With DFT-PBE, we obtain for Co3 Ni1 Si8 in R-3m a lattice parameter a of 3.794 angstrom, a c lattice constant of 37.26 angstrom, a D_calc of 4.937 g/cc, a mean nearest-neighbour (NN) spacing of 2.302 angstrom, a shortest Si–neighbor distance in the first coordination shell of 2.279 angstrom and a maximum distance from Si to its first-shell neighbors of 2.695 angstrom.

With DFT-PBE, we obtain for F4 Li1 V1 in I41md (+1.2% biaxial strain in the (100) plane) a maximum local spin moment of 1.868 μ_B.

Calculations on Ag2 K1 P1 S4 in I-42m with DFT-PBEsol (remark: without LO-TO splitting) yield a highest optical phonon frequency at Γ of 515 cm-1.

With DFT (r2SCAN), we obtain for ordered HgS0.5Te0.5 in P-4m2 (-1% biaxial strain in the (001) plane) a volume of 30.4 A^3/atom.